Relaxed structures from a DFT study of Zn on Zr's site at the prismatic ⟨a⟩ edge dislocation in Zr (P63/mmc)

They can include metastable forms and reference structures, such as a clean host or a free molecule. Learned potentials proposed many of the starting structures, and made any amorphous part.

The defect in the dipole's cell (ZnZr647), relaxed in PBEsol with the first 418 atoms held:
648
Lattice="42.8226 0 0 1.4974 33.2304 0 0 0 10.2462" pbc="T T T"
Zr 22.397 1.718 0.001
Zr 19.105 1.843 0.001
Zr 42.098 1.768 0.001
Zr 2.595 1.905 0.001
Zr 5.899 1.98 0.001
Zr 9.207 1.999 0
Zr 12.515 1.992 0
Zr 15.815 1.95 0.001
Zr 24.057 4.397 0.002
Zr 40.414 4.427 0.001
Zr 20.778 4.509 0.001
Zr 0.894 4.551 0.001
Zr 17.471 4.646 0.001
Zr 4.231 4.682 0.001
Zr 7.544 4.727 0
Zr 10.853 4.735 0
Zr 14.162 4.714 0.001
Zr 28.981 7.032 0.002
Zr 32.212 7.011 0.002
Zr 35.45 7.041 0.002
Zr 25.745 7.098 0.002
Zr 38.702 7.116 0.001
Zr 22.488 7.199 0.002
Zr 41.988 7.227 0.001
Zr 19.185 7.325 0.002
Zr 2.51 7.369 0
Zr 5.886 7.537 -0.001
Zr 15.815 7.493 0.002
Zr 9.193 7.571 0
Zr 12.492 7.559 0
Zr 27.467 9.833 0.002
Zr 30.615 9.784 0.002
Zr 33.768 9.786 0.002
Zr 36.917 9.84 0.002
Zr 24.33 9.92 0.002
Zr 40.05 9.937 0.001
Zr 21.213 10.041 0.002
Zr 43.151 10.082 0
Zr 18.153 10.219 0.001
Zr 3.355 10.304 0
Zr 6.324 10.525 0
Zr 15.158 10.459 0
Zr 9.267 10.57 -0.001
Zr 12.204 10.558 0.001
Zr 29.077 12.608 0.002
Zr 32.178 12.577 0.002
Zr 35.278 12.61 0.002
Zr 25.98 12.685 0.002
Zr 38.373 12.695 0.002
Zr 22.896 12.801 0.002
Zr 41.447 12.831 0.001
Zr 1.659 13.036 0
Zr 19.847 12.976 0.001
Zr 4.687 13.236 0
Zr 16.818 13.181 0.001
Zr 7.727 13.33 0
Zr 10.751 13.344 0
Zr 13.777 13.309 0.001
Zr 24.507 15.57 0.001
Zr 21.46 15.733 0.001
Zr 42.86 15.772 0.001
Zr 18.414 15.911 0.001
Zr 3.085 15.954 0
Zr 15.351 16.044 0
Zr 6.154 16.076 0
Zr 9.221 16.135 0
Zr 12.281 16.124 0
Zr 23.054 18.491 0.001
Zr 1.485 18.677 0.001
Zr 19.999 18.65 0.001
Zr 4.565 18.797 0
Zr 16.923 18.771 0
Zr 7.654 18.88 0
Zr 10.747 18.906 0
Zr 13.839 18.861 0
Zr 21.606 21.376 0
Zr 2.952 21.513 0.001
Zr 18.519 21.497 0
Zr 6.061 21.604 0
Zr 12.302 21.647 0
Zr 15.416 21.59 0
Zr 9.18 21.653 0
Zr 20.145 24.205 0
Zr 4.434 24.31 0.001
Zr 17.028 24.303 0
Zr 7.579 24.374 0
Zr 10.735 24.395 0
Zr 13.888 24.37 0
Zr 18.805 26.991 0
Zr 5.873 27.066 0.001
Zr 9.109 27.109 0
Zr 12.341 27.111 0
Zr 15.57 27.069 0
Zr 20.538 29.638 0
Zr 4.163 29.723 0.001
Zr 17.263 29.738 0
Zr 7.441 29.791 0
Zr 10.717 29.817 0
Zr 13.992 29.8 0
Zr 22.217 32.285 0.001
Zr 2.478 32.367 0.001
Zr 18.929 32.405 0.001
Zr 5.774 32.464 0.001
Zr 9.064 32.509 0
Zr 12.359 32.514 0
Zr 15.648 32.483 0.001
Zr 20.722 0.927 2.562
Zr 0.959 1.019 2.562
Zr 17.437 1.04 2.562
Zr 4.252 1.104 2.562
Zr 7.548 1.144 2.562
Zr 10.858 1.146 2.562
Zr 14.158 1.115 2.562
Zr 22.4 3.577 2.563
Zr 42.074 3.641 2.563
Zr 19.111 3.702 2.562
Zr 2.565 3.772 2.562
Zr 5.868 3.815 2.562
Zr 9.192 3.811 2.562
Zr 12.52 3.81 2.562
Zr 15.829 3.793 2.562
Zr 30.59 6.118 2.563
Zr 33.822 6.127 2.563
Zr 24.126 6.227 2.563
Zr 27.36 6.154 2.563
Zr 37.06 6.177 2.563
Zr 20.871 6.325 2.563
Zr 40.314 6.259 2.563
Zr 0.78 6.364 2.562
Zr 4.149 6.444 2.561
Zr 7.514 6.436 2.561
Zr 10.855 6.436 2.562
Zr 14.204 6.439 2.563
Zr 17.565 6.43 2.563
Zr 32.183 8.837 2.564
Zr 25.886 8.916 2.563
Zr 29.029 8.854 2.564
Zr 35.339 8.866 2.564
Zr 38.481 8.937 2.563
Zr 22.765 9.011 2.563
Zr 41.598 9.038 2.562
Zr 19.672 9.122 2.563
Zr 1.852 9.156 2.561
Zr 7.788 9.242 2.561
Zr 10.742 9.245 2.56
Zr 13.693 9.245 2.559
Zr 4.849 9.253 2.56
Zr 16.643 9.253 2.563
Zr 27.494 11.63 2.563
Zr 30.61 11.58 2.564
Zr 33.733 11.583 2.563
Zr 36.851 11.641 2.563
Zr 24.39 11.719 2.563
Zr 39.957 11.738 2.563
Zr 21.299 11.835 2.563
Zr 43.042 11.869 2.562
Zr 3.256 12.031 2.561
Zr 18.245 11.991 2.562
Zr 6.252 12.135 2.561
Zr 9.245 12.12 2.561
Zr 12.247 12.128 2.562
Zr 15.234 12.129 2.562
Zr 25.983 14.445 2.563
Zr 29.068 14.361 2.563
Zr 22.905 14.56 2.562
Zr 41.419 14.58 2.563
Zr 19.847 14.716 2.562
Zr 1.649 14.751 2.562
Zr 4.686 14.91 2.562
Zr 16.806 14.877 2.562
Zr 7.721 14.977 2.562
Zr 10.741 14.984 2.562
Zr 13.764 14.97 2.562
Zr 24.488 17.296 2.563
Zr 21.44 17.472 2.562
Zr 18.396 17.64 2.562
Zr 3.083 17.668 2.562
Zr 6.146 17.778 2.561
Zr 9.209 17.829 2.561
Zr 12.265 17.821 2.561
Zr 15.333 17.754 2.562
Zr 20.008 20.408 2.561
Zr 16.929 20.532 2.562
Zr 4.534 20.555 2.562
Zr 7.631 20.631 2.562
Zr 13.832 20.615 2.561
Zr 10.731 20.654 2.562
Zr 18.584 23.295 2.561
Zr 6 23.404 2.562
Zr 12.303 23.443 2.561
Zr 15.45 23.387 2.561
Zr 9.15 23.45 2.561
Zr 20.449 26.014 2.561
Zr 4.234 26.131 2.562
Zr 17.187 26.119 2.561
Zr 7.483 26.199 2.562
Zr 10.718 26.221 2.562
Zr 13.95 26.192 2.561
Zr 18.88 28.819 2.561
Zr 5.808 28.908 2.562
Zr 15.611 28.906 2.561
Zr 9.079 28.956 2.562
Zr 12.346 28.957 2.561
Zr 20.542 31.496 2.562
Zr 4.143 31.59 2.562
Zr 17.265 31.596 2.562
Zr 7.425 31.656 2.562
Zr 10.708 31.683 2.562
Zr 13.991 31.662 2.562
Zr 22.397 1.718 5.124
Zr 19.105 1.843 5.124
Zr 42.098 1.768 5.124
Zr 2.595 1.905 5.124
Zr 5.899 1.98 5.124
Zr 9.207 1.999 5.123
Zr 12.515 1.992 5.123
Zr 15.815 1.95 5.124
Zr 24.057 4.397 5.125
Zr 40.414 4.427 5.124
Zr 20.778 4.509 5.124
Zr 0.894 4.551 5.124
Zr 17.471 4.646 5.124
Zr 4.231 4.682 5.124
Zr 7.544 4.728 5.123
Zr 10.853 4.735 5.123
Zr 14.162 4.714 5.124
Zr 28.981 7.032 5.125
Zr 32.212 7.011 5.125
Zr 35.45 7.041 5.125
Zr 25.745 7.098 5.125
Zr 38.702 7.116 5.125
Zr 22.489 7.199 5.125
Zr 41.988 7.227 5.124
Zr 19.185 7.325 5.125
Zr 2.51 7.369 5.123
Zr 5.886 7.537 5.122
Zr 15.815 7.493 5.125
Zr 9.193 7.571 5.123
Zr 12.492 7.559 5.123
Zr 27.467 9.833 5.125
Zr 30.615 9.784 5.125
Zr 33.768 9.786 5.125
Zr 36.917 9.84 5.125
Zr 24.33 9.92 5.125
Zr 40.05 9.937 5.124
Zr 21.213 10.041 5.125
Zr 43.151 10.082 5.123
Zr 18.153 10.219 5.124
Zr 3.355 10.304 5.123
Zr 6.324 10.525 5.123
Zr 15.158 10.459 5.123
Zr 9.267 10.57 5.123
Zr 12.204 10.558 5.124
Zr 29.077 12.608 5.125
Zr 32.178 12.577 5.125
Zr 35.278 12.609 5.125
Zr 25.98 12.685 5.125
Zr 38.373 12.694 5.125
Zr 22.896 12.801 5.125
Zr 41.447 12.831 5.124
Zr 1.659 13.036 5.123
Zr 19.847 12.975 5.125
Zr 4.687 13.236 5.123
Zr 16.818 13.181 5.124
Zr 7.727 13.33 5.123
Zr 10.75 13.344 5.123
Zr 13.776 13.309 5.124
Zr 24.507 15.57 5.124
Zr 21.46 15.733 5.124
Zr 42.86 15.772 5.124
Zr 18.414 15.911 5.124
Zr 3.085 15.954 5.123
Zr 15.351 16.044 5.124
Zr 6.154 16.076 5.123
Zr 9.221 16.135 5.123
Zr 12.281 16.124 5.123
Zr 23.054 18.491 5.124
Zr 1.485 18.677 5.124
Zr 19.999 18.65 5.124
Zr 4.565 18.797 5.123
Zr 16.923 18.771 5.124
Zr 7.654 18.88 5.123
Zr 10.747 18.906 5.123
Zr 13.839 18.861 5.123
Zr 21.606 21.376 5.123
Zr 2.952 21.513 5.124
Zr 18.519 21.497 5.123
Zr 6.061 21.604 5.123
Zr 12.302 21.647 5.123
Zr 15.416 21.59 5.123
Zr 9.18 21.653 5.123
Zr 20.145 24.205 5.123
Zr 4.434 24.31 5.124
Zr 17.028 24.303 5.123
Zr 7.579 24.374 5.123
Zr 10.735 24.395 5.123
Zr 13.888 24.37 5.123
Zr 18.805 26.991 5.123
Zr 5.873 27.066 5.124
Zr 9.109 27.109 5.123
Zr 12.341 27.111 5.123
Zr 15.57 27.069 5.123
Zr 20.538 29.638 5.123
Zr 4.163 29.723 5.124
Zr 17.263 29.738 5.123
Zr 7.441 29.791 5.123
Zr 10.717 29.817 5.123
Zr 13.992 29.8 5.123
Zr 22.217 32.285 5.124
Zr 2.478 32.367 5.124
Zr 18.929 32.405 5.124
Zr 5.774 32.464 5.124
Zr 9.064 32.509 5.124
Zr 12.359 32.514 5.123
Zr 15.648 32.483 5.124
Zr 20.722 0.927 7.685
Zr 0.959 1.019 7.685
Zr 17.437 1.04 7.685
Zr 4.252 1.104 7.685
Zr 7.547 1.144 7.685
Zr 10.857 1.146 7.685
Zr 14.158 1.115 7.685
Zr 22.4 3.577 7.686
Zr 42.074 3.641 7.686
Zr 19.111 3.702 7.685
Zr 2.565 3.772 7.686
Zr 5.868 3.815 7.685
Zr 9.192 3.811 7.685
Zr 12.52 3.81 7.685
Zr 15.829 3.793 7.685
Zr 30.59 6.118 7.686
Zr 33.822 6.127 7.686
Zr 24.126 6.227 7.686
Zr 27.36 6.154 7.686
Zr 37.06 6.177 7.686
Zr 20.871 6.325 7.686
Zr 40.314 6.259 7.686
Zr 0.78 6.364 7.685
Zr 4.149 6.444 7.684
Zr 7.513 6.436 7.684
Zr 10.855 6.436 7.685
Zr 14.203 6.439 7.686
Zr 17.565 6.43 7.686
Zr 32.183 8.837 7.687
Zr 25.886 8.916 7.686
Zr 29.029 8.854 7.687
Zr 35.339 8.866 7.687
Zr 38.481 8.937 7.686
Zr 22.765 9.011 7.686
Zr 41.598 9.038 7.685
Zr 19.672 9.122 7.686
Zr 1.852 9.156 7.684
Zr 7.788 9.242 7.684
Zr 10.742 9.245 7.683
Zr 13.693 9.245 7.682
Zr 4.849 9.253 7.683
Zr 16.643 9.253 7.686
Zr 27.495 11.63 7.686
Zr 30.61 11.58 7.687
Zr 33.733 11.583 7.687
Zr 36.851 11.641 7.686
Zr 24.39 11.719 7.686
Zr 39.957 11.738 7.686
Zr 21.299 11.835 7.686
Zr 43.042 11.869 7.685
Zr 3.256 12.031 7.684
Zr 18.245 11.991 7.685
Zr 6.252 12.135 7.684
Zr 9.245 12.12 7.684
Zr 12.247 12.129 7.685
Zr 15.234 12.129 7.685
Zr 25.983 14.445 7.686
Zr 29.068 14.36 7.687
Zr 22.905 14.56 7.686
Zr 41.419 14.58 7.686
Zr 19.847 14.716 7.685
Zr 1.649 14.751 7.685
Zr 4.686 14.91 7.685
Zr 16.806 14.877 7.685
Zr 7.721 14.977 7.685
Zr 10.741 14.984 7.685
Zr 13.764 14.969 7.685
Zr 24.488 17.296 7.686
Zr 21.44 17.472 7.685
Zr 18.396 17.64 7.685
Zr 3.083 17.668 7.685
Zr 6.146 17.778 7.684
Zr 9.209 17.829 7.684
Zr 12.265 17.821 7.684
Zr 15.333 17.754 7.685
Zr 20.008 20.408 7.684
Zr 16.929 20.532 7.684
Zr 4.534 20.555 7.685
Zr 7.631 20.631 7.685
Zr 13.832 20.615 7.684
Zr 10.731 20.654 7.685
Zr 18.584 23.295 7.684
Zr 6 23.404 7.685
Zr 12.303 23.443 7.684
Zr 15.45 23.387 7.684
Zr 9.15 23.45 7.684
Zr 20.449 26.014 7.684
Zr 4.234 26.131 7.685
Zr 17.187 26.119 7.684
Zr 7.483 26.199 7.685
Zr 10.719 26.221 7.684
Zr 13.95 26.192 7.684
Zr 18.88 28.819 7.685
Zr 5.808 28.908 7.685
Zr 15.611 28.906 7.684
Zr 9.079 28.956 7.684
Zr 12.346 28.957 7.685
Zr 20.542 31.496 7.685
Zr 4.143 31.59 7.685
Zr 17.265 31.596 7.685
Zr 7.425 31.656 7.685
Zr 10.708 31.683 7.685
Zr 13.991 31.662 7.685
Zr 25.673 1.619 0.002
Zr 28.943 1.57 0.001
Zr 35.518 1.59 0.002
Zr 38.797 1.655 0.001
Zr 27.322 4.317 0.002
Zr 30.587 4.274 0.002
Zr 33.859 4.282 0.001
Zr 37.133 4.338 0.001
Zr 30.641 15.411 0.002
Zr 33.693 15.406 0
Zr 27.571 15.463 0.001
Zr 36.753 15.474 0.002
Zr 39.818 15.587 0.001
Zr 26.095 18.336 0
Zr 29.134 18.251 0.002
Zr 35.163 18.273 -0.001
Zr 38.213 18.338 0.001
Zr 41.248 18.514 0.001
Zr 27.666 21.1 0.001
Zr 24.657 21.22 0.002
Zr 33.652 21.191 0.035
Zr 39.631 21.235 0.004
Zr 42.681 21.392 0.002
Zr 26.26 23.978 0
Zr 29.212 23.978 0.011
Zr 35.099 24.035 0.043
Zr 38.016 23.974 0.004
Zr 23.235 24.093 0.001
Zr 41.034 24.106 -0.001
Zr 1.308 24.213 0.002
Zr 25.394 26.792 -0.001
Zr 28.787 26.778 0.007
Zr 35.41 26.826 0.009
Zr 38.76 26.774 0.012
Zr 22.069 26.891 0
Zr 42.153 26.886 0.001
Zr 2.621 26.988 0.001
Zr 27.13 29.416 0.007
Zr 30.445 29.417 0.004
Zr 37.058 29.426 0.011
Zr 23.833 29.508 0.002
Zr 40.358 29.457 0.005
Zr 43.688 29.61 0.001
Zr 28.79 32.102 0
Zr 32.084 32.102 0.002
Zr 38.685 32.138 0.002
Zr 25.508 32.169 0.002
Zr 41.976 32.222 0.003
Zr 32.137 26.798 0.052
Zr 27.299 0.733 2.562
Zr 30.586 0.726 2.562
Zr 33.874 0.735 2.563
Zr 24.013 0.807 2.562
Zr 37.162 0.775 2.562
Zr 40.461 0.879 2.562
Zr 28.943 3.428 2.563
Zr 32.221 3.421 2.563
Zr 25.675 3.477 2.563
Zr 35.499 3.452 2.563
Zr 38.776 3.521 2.562
Zr 32.159 14.322 2.564
Zr 35.253 14.359 2.564
Zr 38.34 14.456 2.564
Zr 30.628 17.107 2.563
Zr 33.682 17.088 2.563
Zr 27.555 17.168 2.563
Zr 36.743 17.178 2.563
Zr 39.816 17.299 2.563
Zr 42.861 17.495 2.562
Zr 29.128 19.904 2.562
Zr 32.16 19.885 2.563
Zr 35.156 19.906 2.563
Zr 26.086 20.023 2.562
Zr 38.21 20.009 2.563
Zr 23.056 20.227 2.561
Zr 41.233 20.236 2.563
Zr 1.452 20.432 2.563
Zr 30.679 22.59 2.562
Zr 36.566 22.632 2.563
Zr 27.739 22.747 2.563
Zr 33.604 22.798 2.564
Zr 24.755 22.984 2.562
Zr 39.521 22.98 2.563
Zr 21.699 23.169 2.561
Zr 42.563 23.184 2.563
Zr 2.859 23.315 2.563
Zr 30.513 25.597 2.562
Zr 36.973 25.626 2.563
Zr 27.147 25.723 2.561
Zn 33.773 25.774 2.561
Zr 23.77 25.888 2.561
Zr 40.431 25.897 2.563
Zr 43.774 26.028 2.563
Zr 28.833 28.495 2.562
Zr 32.146 28.505 2.563
Zr 35.342 28.499 2.562
Zr 38.666 28.542 2.563
Zr 25.485 28.569 2.562
Zr 22.164 28.704 2.562
Zr 42.045 28.706 2.562
Zr 2.527 28.823 2.562
Zr 30.447 31.23 2.563
Zr 33.742 31.239 2.562
Zr 27.144 31.263 2.562
Zr 37.023 31.255 2.562
Zr 40.33 31.332 2.562
Zr 23.84 31.369 2.562
Zr 43.668 31.484 2.562
Zr 25.674 1.619 5.124
Zr 28.943 1.569 5.124
Zr 32.23 1.56 5.127
Zr 35.518 1.59 5.124
Zr 38.797 1.656 5.124
Zr 27.322 4.317 5.125
Zr 30.588 4.274 5.125
Zr 33.859 4.282 5.125
Zr 37.133 4.338 5.125
Zr 30.64 15.411 5.125
Zr 33.693 15.406 5.127
Zr 27.571 15.463 5.126
Zr 36.753 15.474 5.125
Zr 39.818 15.587 5.126
Zr 26.095 18.336 5.126
Zr 29.135 18.251 5.124
Zr 32.168 18.261 5.127
Zr 35.163 18.273 5.127
Zr 38.213 18.338 5.125
Zr 41.248 18.514 5.125
Zr 27.666 21.1 5.124
Zr 30.653 21.09 5.136
Zr 36.635 21.088 5.139
Zr 24.657 21.22 5.123
Zr 33.651 21.19 5.091
Zr 39.631 21.235 5.123
Zr 42.682 21.392 5.124
Zr 26.26 23.978 5.124
Zr 29.211 23.977 5.119
Zr 32.132 23.997 5.142
Zr 35.099 24.034 5.088
Zr 38.016 23.973 5.123
Zr 23.236 24.092 5.123
Zr 41.034 24.106 5.129
Zr 1.308 24.213 5.124
Zr 25.394 26.792 5.124
Zr 28.788 26.778 5.116
Zr 32.138 26.799 5.073
Zr 35.41 26.826 5.115
Zr 38.76 26.774 5.114
Zr 22.069 26.891 5.123
Zr 42.153 26.886 5.125
Zr 2.621 26.988 5.124
Zr 27.13 29.415 5.118
Zr 30.445 29.417 5.121
Zr 33.749 29.439 5.141
Zr 37.058 29.426 5.114
Zr 23.833 29.508 5.123
Zr 40.358 29.457 5.12
Zr 43.688 29.61 5.124
Zr 28.79 32.102 5.125
Zr 32.084 32.102 5.124
Zr 35.393 32.111 5.129
Zr 38.685 32.137 5.123
Zr 25.508 32.169 5.123
Zr 41.976 32.222 5.122
Zr 27.292 0.734 7.686
Zr 30.577 0.722 7.686
Zr 33.88 0.738 7.686
Zr 24.011 0.808 7.685
Zr 37.168 0.777 7.685
Zr 40.464 0.88 7.685
Zr 28.942 3.428 7.686
Zr 32.219 3.422 7.686
Zr 25.674 3.478 7.686
Zr 35.501 3.452 7.686
Zr 38.779 3.522 7.686
Zr 32.159 14.324 7.687
Zr 35.254 14.362 7.687
Zr 38.338 14.456 7.687
Zr 30.626 17.107 7.686
Zr 33.681 17.103 7.686
Zr 27.556 17.173 7.686
Zr 36.745 17.18 7.686
Zr 39.814 17.306 7.686
Zr 42.86 17.496 7.685
Zr 29.128 19.912 7.685
Zr 32.161 19.894 7.686
Zr 35.155 19.923 7.686
Zr 26.085 20.029 7.685
Zr 38.208 20.02 7.686
Zr 23.056 20.229 7.684
Zr 41.232 20.24 7.686
Zr 1.453 20.431 7.686
Zr 30.696 22.662 7.686
Zr 33.618 22.697 7.685
Zr 36.542 22.726 7.687
Zr 27.741 22.755 7.686
Zr 24.753 22.984 7.685
Zr 39.525 22.977 7.687
Zr 21.698 23.168 7.684
Zr 42.569 23.184 7.686
Zr 2.86 23.315 7.686
Zr 27.143 25.73 7.684
Zr 30.483 25.674 7.685
Zr 33.755 25.713 7.686
Zr 37.016 25.707 7.686
Zr 23.766 25.887 7.684
Zr 40.43 25.904 7.687
Zr 43.773 26.028 7.686
Zr 28.787 28.507 7.686
Zr 32.084 28.469 7.686
Zr 35.41 28.514 7.685
Zr 25.472 28.575 7.685
Zr 38.696 28.554 7.686
Zr 22.162 28.704 7.685
Zr 42.05 28.71 7.685
Zr 2.528 28.824 7.685
Zr 30.435 31.227 7.686
Zr 27.129 31.265 7.685
Zr 33.73 31.251 7.686
Zr 37.044 31.259 7.685
Zr 40.344 31.338 7.685
Zr 23.834 31.371 7.685
Zr 43.67 31.486 7.685
Zr 32.23 1.56 10.245
Zr 32.168 18.262 10.245
Zr 30.652 21.089 10.236
Zr 36.636 21.087 10.234
Zr 32.131 23.997 10.236
Zr 33.75 29.439 10.231
Zr 35.393 32.111 10.243
